[PBEsol] Au4CoCu3 in P3m1, #156: net moment = 0.21 μB/atom